Relaxed structures from a DFT study of an O vacancy holding one H in amorphous In-Ga-Sn oxide (In:Ga:Sn = 1:1:1)

They can include metastable forms and reference structures, such as a clean host or a free molecule. Learned potentials proposed many of the starting structures, and made any amorphous part.

A periodic cell (Ga19HIn19O94Sn19, charge +1), relaxed in HSE06:
152
Lattice="12.5001 0 0 0 12.5001 0 0 0 12.5001" pbc="T T T"
Sn 4.042 12.392 0.023
O 7.733 0.405 0.095
Sn 12.121 10.198 0.122
O 2.083 4.12 0.157
O 2.41 6.695 0.324
Sn 2.465 8.688 0.45
In 5.341 6.691 0.502
O 11.291 2.71 0.605
Sn 4.085 3.423 0.659
O 10.048 5.688 0.7
Ga 9.94 3.893 0.777
Ga 11.635 7.101 0.864
O 3.321 10.66 0.912
O 0.385 8.607 1.014
Sn 7.085 11.18 1.041
Sn 7.551 2.188 1.234
O 2.619 0.571 1.411
O 10.144 8.195 1.363
O 5.48 12.446 1.451
O 5.786 2.91 1.57
H 2.303 12.165 1.557
O 7.103 6.567 1.821
Ga 8.95 6.803 1.759
O 11.268 10.774 1.857
In 1.414 4.775 2
O 5.952 9.884 2.095
O 12.421 6.166 2.244
Ga 1.355 1.627 2.306
O 2.95 3.142 2.304
O 8.958 3.398 2.318
O 8.615 11.056 2.324
O 4.532 6.134 2.373
O 2.962 8.653 2.413
Ga 12.037 12.339 2.522
Ga 4.141 10.107 2.577
O 0.333 3.142 2.727
Ga 10.021 9.613 2.773
O 7.538 1.115 2.917
O 10.58 0.746 3.264
In 5.519 0.536 3.435
O 9.461 6.031 3.389
O 8.606 8.613 3.468
Sn 6.119 6.004 3.565
O 3.878 11.642 3.732
In 3.183 7.125 3.83
O 11.396 8.624 3.811
O 0.751 11.262 3.751
Ga 12.167 6.919 3.868
Sn 8.843 12.402 3.888
O 2.081 5.238 4.047
In 6.834 9.492 3.974
O 1.901 1.383 4.126
O 6.892 4.268 4.144
In 11.703 2.351 4.199
Sn 8.906 4.277 4.168
O 4.742 9.144 4.254
In 2.973 3.209 4.434
O 4.782 2.066 4.46
O 1.272 7.786 4.532
O 6.833 11.58 4.489
Sn 0.422 9.558 4.72
O 9.842 10.812 4.653
Sn 2.277 12.103 4.806
O 6.858 7.357 4.9
O 4.625 6.109 4.998
O 9.991 2.968 5.149
In 9.007 7.291 5.064
O 11.825 5.77 5.187
O 0.91 3.284 5.604
Ga 0.943 5.149 5.645
O 2.314 10.227 5.646
O 8.605 0.674 5.749
Ga 4.155 9.811 5.843
O 11.753 1.094 5.867
In 5.73 3.22 5.882
O 8.997 5.388 5.855
O 3.747 3.736 6.242
O 12.087 10.286 6.346
O 10.062 8.387 6.369
Sn 9.988 10.489 6.621
In 6.876 12.127 6.612
O 1.794 0.102 6.697
Sn 5.588 6.668 6.703
O 4.424 8.32 6.832
O 4.827 11.246 6.767
Sn 10.028 1.636 6.874
O 6.444 4.858 6.885
O 7.842 10.229 6.867
O 6.282 1.586 7.023
Sn 0.792 1.823 6.98
O 1.64 5.683 7.243
In 1.222 10.566 7.631
In 8.347 4.89 7.71
O 7.097 7.448 7.726
O 10.109 12.264 7.706
O 1.662 8.528 7.767
O 11.692 2.47 8.03
O 8.949 2.884 8.027
In 3.167 4.418 8.085
Ga 10.344 7.98 8.114
Ga 7.034 9.226 8.21
O 1.898 2.651 8.389
O 4.496 6.215 8.444
Ga 1.019 6.939 8.47
O 10.229 9.765 8.507
Ga 4.594 11.442 8.647
Ga 5.717 1.797 8.746
O 9.48 6.428 8.724
In 3.543 8.266 8.746
O 6.503 11.811 8.798
O 4.973 3.425 8.93
O 11.822 7.381 8.998
O 2.933 10.588 9.041
O 5.318 9.472 9.145
O 4.275 0.726 9.151
O 0.296 11.499 9.271
Ga 12.262 3.401 9.509
In 10.692 11.569 9.644
O 7.606 4.924 9.749
O 0.391 5.122 9.681
O 7.838 8.771 9.835
O 2.214 7.104 9.93
O 7.094 1.728 10.046
In 5.445 5.069 10.08
Ga 7.998 6.809 10.078
In 2.826 2.026 10.204
In 8.866 2.894 10.181
O 3.009 4.332 10.213
O 10.608 4.112 10.306
O 10.291 1.138 10.442
Sn 10.992 6.097 10.353
Ga 1.715 11.191 10.405
O 8.8 11.22 10.507
Sn 7.246 12.356 10.611
O 0.615 2.269 10.705
O 6.337 6.935 11.029
O 2.61 0.048 11.137
O 9.51 7.326 11.111
In 5.975 9.131 11.124
Ga 9.077 9.37 11.148
Sn 1.8 5.595 11.239
O 10.84 9.872 11.214
O 5.671 11.386 11.537
O 1.401 9.829 11.58
Sn 11.707 1.409 11.777
O 12.322 6.353 11.819
O 4.153 1.888 11.915
O 4.974 4.862 12.133
O 12.373 12.121 12.131
O 4.404 8.406 12.249
O 8.528 3.147 12.267
O 7.646 9.61 12.381

A periodic cell (Ga19HIn19O94Sn19, charge +1), relaxed in r2SCAN:
152
Lattice="12.5001 0 0 0 12.5001 0 0 0 12.5001" pbc="T T T"
O 7.766 0.289 0.042
Sn 3.941 12.462 0.023
Sn 12.079 10.177 0.148
O 2.072 3.998 0.173
O 12.232 12.273 0.151
O 2.391 6.629 0.448
In 5.312 6.676 0.504
Sn 2.427 8.706 0.473
Sn 4.016 3.25 0.723
O 10.039 5.665 0.702
O 11.355 2.742 0.763
Ga 9.945 3.879 0.804
Ga 11.614 7.027 0.916
O 3.282 10.736 0.892
O 0.36 8.54 0.962
Sn 7.14 11.099 1.121
Sn 7.624 2.071 1.167
O 5.5 12.264 1.291
O 10.15 8.143 1.408
O 3.214 1.319 1.559
O 5.769 2.585 1.622
O 7.117 6.427 1.807
Ga 8.935 6.77 1.8
O 11.234 10.703 1.876
In 1.604 4.957 1.984
O 5.971 9.772 2.119
Ga 12.042 12.361 2.216
O 8.909 3.318 2.298
O 12.421 6.148 2.331
O 8.688 10.964 2.321
Ga 1.554 1.324 2.418
O 4.587 6.557 2.443
O 2.881 8.775 2.427
O 3.488 3.974 2.536
Ga 4.159 10.169 2.545
O 7.491 0.956 2.823
Ga 10.066 9.555 2.839
O 0.849 3.074 2.856
In 5.267 0.901 2.974
O 10.623 0.73 3.106
O 0.887 11.104 3.275
H 1.832 11.342 3.262
O 9.414 5.904 3.389
O 8.651 8.524 3.509
Sn 6.09 5.966 3.572
O 3.877 11.73 3.601
O 11.503 8.718 3.843
Ga 12.333 7.048 3.918
In 3.221 7.268 3.921
Sn 8.85 12.348 3.854
In 11.815 2.278 4.047
In 6.841 9.407 4.04
O 6.774 4.132 4.13
Sn 8.833 4.16 4.167
O 1.917 5.469 4.182
O 2.021 1.288 4.329
O 4.674 9.137 4.27
In 2.665 3.387 4.387
O 6.965 11.45 4.522
O 9.918 10.817 4.644
O 1.363 7.967 4.654
Sn 0.531 9.76 4.701
O 4.677 1.55 4.806
O 6.868 7.3 4.919
O 4.591 6.03 5.036
O 10.137 2.979 5.052
In 9.12 7.173 5.075
O 11.735 6.079 5.321
Sn 3.273 0.071 5.358
O 8.624 0.78 5.647
O 0.77 3.425 5.633
O 2.321 10.519 5.636
O 11.824 1.071 5.795
Ga 0.795 5.297 5.757
Ga 4.039 9.789 5.836
In 5.622 3.192 5.866
O 8.914 5.271 5.859
O 3.611 3.585 6.211
O 12.118 10.425 6.325
O 10.041 8.38 6.402
In 6.919 12.189 6.522
Sn 10.005 10.48 6.613
O 4.625 11.431 6.621
Sn 5.585 6.663 6.695
Sn 10.076 1.669 6.793
O 4.406 8.346 6.834
Sn 0.806 1.877 6.932
O 6.36 4.817 6.903
O 7.849 10.252 6.9
O 2.013 0.286 6.964
O 6.338 1.644 7.027
O 1.631 5.797 7.298
In 1.249 10.701 7.624
In 8.266 4.873 7.744
O 7.122 7.407 7.701
O 10.082 12.294 7.655
O 1.666 8.631 7.823
O 11.677 2.424 8.016
O 8.957 2.875 7.994
In 3.167 4.494 8.048
Ga 10.333 7.968 8.149
Ga 7.072 9.184 8.182
O 1.75 2.856 8.434
O 4.484 6.245 8.455
Ga 1.008 7.041 8.548
O 10.271 9.773 8.511
Ga 5.716 1.796 8.738
O 9.486 6.387 8.746
Ga 4.592 11.495 8.712
O 6.432 11.943 8.673
In 3.549 8.274 8.783
O 4.921 3.419 8.9
O 4.183 0.789 9.061
O 11.807 7.432 9.086
O 5.344 9.513 9.054
O 2.958 10.634 9.097
O 0.285 11.57 9.319
Ga 12.376 3.404 9.427
In 10.647 11.624 9.604
O 0.401 5.155 9.69
O 7.569 4.907 9.796
O 7.816 8.709 9.822
O 2.19 7.175 10.03
O 7.081 1.74 10.057
In 8.909 2.841 10.138
Ga 7.981 6.775 10.14
In 2.847 2.101 10.17
O 3.075 4.428 10.229
In 5.376 5.006 10.177
O 10.658 4.047 10.319
O 8.69 11.19 10.316
Sn 10.991 6.053 10.38
Ga 1.735 11.238 10.412
O 10.328 1.106 10.511
Sn 7.149 12.334 10.584
O 0.645 2.306 10.716
O 6.282 6.934 11.051
O 9.516 7.343 11.131
In 5.892 9.17 11.092
Ga 9.045 9.403 11.08
O 2.418 0.18 11.234
O 10.777 10.018 11.223
O 5.444 11.411 11.249
Sn 1.791 5.574 11.29
O 1.343 9.908 11.602
O 4.307 1.904 11.732
Sn 11.745 1.511 11.826
O 12.322 6.269 11.877
O 8.592 3.083 12.239
O 4.301 8.384 12.169
O 5.025 4.75 12.276
O 7.593 9.639 12.309

A periodic cell (Ga19HIn19O94Sn19, charge +1), relaxed in HSE06:
152
Lattice="12.5001 0 0 0 12.5001 0 0 0 12.5001" pbc="T T T"
O 7.744 0.294 0.041
Sn 3.933 12.462 0.027
Sn 12.081 10.179 0.138
O 12.231 12.265 0.149
O 2.073 4.019 0.169
O 2.375 6.645 0.415
In 5.32 6.665 0.51
Sn 2.43 8.702 0.47
O 11.328 2.716 0.744
Sn 4.005 3.258 0.715
O 10.041 5.638 0.723
Ga 9.925 3.856 0.807
Ga 11.62 7.025 0.91
O 0.357 8.547 0.938
O 3.288 10.737 0.887
Sn 7.141 11.125 1.135
Sn 7.611 2.06 1.177
O 5.49 12.274 1.29
O 10.152 8.117 1.43
O 3.2 1.312 1.55
O 5.759 2.581 1.61
O 7.117 6.441 1.821
Ga 8.942 6.742 1.802
O 11.236 10.693 1.863
In 1.576 4.922 1.985
O 5.978 9.803 2.124
Ga 12.026 12.351 2.223
O 8.886 3.31 2.304
O 12.442 6.161 2.324
O 8.684 10.966 2.33
Ga 1.549 1.32 2.431
O 4.594 6.516 2.441
O 2.905 8.765 2.408
O 3.449 3.939 2.524
Ga 4.16 10.176 2.538
O 7.475 0.926 2.814
Ga 10.075 9.546 2.844
O 0.812 3.06 2.864
In 5.234 0.92 2.958
O 10.606 0.713 3.118
O 0.875 11.104 3.305
H 1.815 11.34 3.276
O 9.392 5.903 3.406
O 8.66 8.545 3.54
Sn 6.097 5.974 3.58
O 3.878 11.732 3.606
O 11.524 8.726 3.843
Ga 12.347 7.054 3.914
In 3.229 7.262 3.895
Sn 8.839 12.335 3.869
In 11.788 2.261 4.039
In 6.842 9.412 4.024
O 6.779 4.15 4.137
Sn 8.827 4.164 4.173
O 1.928 5.466 4.173
O 2.054 1.303 4.32
O 4.679 9.148 4.263
In 2.666 3.393 4.394
O 1.383 7.975 4.63
O 6.997 11.427 4.562
Sn 0.54 9.753 4.713
O 9.924 10.828 4.663
O 4.697 1.541 4.81
O 6.868 7.306 4.904
O 10.125 2.977 5.041
O 4.601 6.067 5.032
In 9.09 7.175 5.087
O 11.768 6.084 5.316
Sn 3.283 0.079 5.351
O 0.8 3.429 5.642
O 2.322 10.521 5.638
O 8.631 0.78 5.656
O 11.827 1.103 5.798
Ga 0.817 5.299 5.756
Ga 4.04 9.796 5.826
In 5.627 3.19 5.881
O 8.919 5.27 5.864
O 3.631 3.611 6.2
O 12.127 10.403 6.329
O 10.019 8.378 6.405
In 6.931 12.191 6.539
Sn 10.006 10.472 6.619
O 4.612 11.443 6.614
Sn 5.586 6.668 6.694
Sn 10.082 1.667 6.793
O 4.433 8.367 6.835
O 2.005 0.301 6.931
Sn 0.812 1.891 6.931
O 6.377 4.83 6.878
O 6.337 1.642 7.035
O 7.868 10.282 6.959
O 1.637 5.787 7.309
In 1.252 10.702 7.618
O 10.109 12.291 7.643
In 8.269 4.869 7.746
O 7.114 7.429 7.675
O 1.685 8.638 7.83
O 11.689 2.426 8.011
O 8.978 2.875 7.998
In 3.173 4.484 8.053
Ga 10.326 7.961 8.146
Ga 7.06 9.186 8.198
O 1.762 2.843 8.437
O 4.487 6.245 8.44
Ga 1.02 7.049 8.537
O 10.288 9.767 8.509
Ga 5.718 1.813 8.746
O 9.476 6.388 8.743
Ga 4.568 11.529 8.697
O 6.403 11.938 8.682
In 3.563 8.262 8.764
O 4.948 3.447 8.891
O 4.18 0.821 9.062
O 11.806 7.391 9.052
O 5.337 9.491 9.086
O 2.955 10.657 9.078
O 0.285 11.545 9.316
Ga 12.366 3.396 9.437
In 10.647 11.62 9.588
O 0.403 5.135 9.71
O 7.56 4.92 9.787
O 7.821 8.699 9.831
O 7.096 1.719 10.046
O 2.202 7.165 10.01
In 8.919 2.819 10.141
In 2.83 2.098 10.179
O 3.075 4.428 10.227
In 5.38 5.016 10.178
Ga 7.992 6.77 10.156
O 10.646 4.051 10.304
O 8.683 11.21 10.296
Sn 10.995 6.047 10.37
Ga 1.738 11.232 10.406
O 10.344 1.097 10.509
Sn 7.13 12.323 10.586
O 0.633 2.289 10.718
O 6.288 6.932 11.067
O 9.532 7.321 11.126
In 5.88 9.169 11.11
Ga 9.029 9.436 11.069
O 2.43 0.169 11.225
O 10.76 10.038 11.237
Sn 1.79 5.58 11.279
O 5.433 11.427 11.256
O 1.352 9.915 11.611
O 4.275 1.909 11.741
Sn 11.745 1.491 11.826
O 12.311 6.271 11.866
O 8.578 3.058 12.245
O 4.317 8.379 12.203
O 5.013 4.752 12.271
O 7.577 9.692 12.292
